[rSCAN] Cu6SnSi [Pmm2]: electronic density of states near the Fermi level (within about 0.4 eV) = 0.243 states/eV per atom
[DFT (PBEsol)] rhombohedral LiOs2AgO6 [R32], carbon-on-oxygen substitution (next to 1 Li and 2 Os), 1 in 24: electronic density of states near the Fermi level (within about 0.4 eV) = 0.549 states/eV per atom
[DFT (r2SCAN)] Sn4As3 [R-3m]: electronic density of states near the Fermi level (within about 0.4 eV) = 0.304 states/eV per atom
[DFT (PBEsol)] monoclinic TaNb2C3 [P2/m], tungsten-on-tantalum substitution, 1 in 4: electronic density of states near the Fermi level (within about 0.4 eV) = 0.347 states/eV per atom
[DFT (PBE)] orthorhombic Pt5NiGe3Si [Amm2], tin-on-germanium substitution (7-fold site), 1 in 9: electronic density of states near the Fermi level (within about 0.4 eV) = 0.395 states/eV per atom
[DFT (PBE)] B20 PtAl, neutral missing aluminum atom, 32-atom cell (remark: doubtful): electronic density of states near the Fermi level (within about 0.4 eV) = 0.335 states/eV per atom
[r²SCAN+SOC] cubic TiAgZn3P4 [P-43m] (remark: doubtful): electronic density of states near the Fermi level (within about 0.4 eV) = 0.376 states/eV per atom
[DFT (PBEsol)] rhombohedral DyLuZn17 [R3m]: electronic density of states near the Fermi level (within about 0.4 eV) = 0.475 states/eV per atom, spin polarisation near the Fermi level = -50.70 %, maximum local spin moment = 4.693 μ_B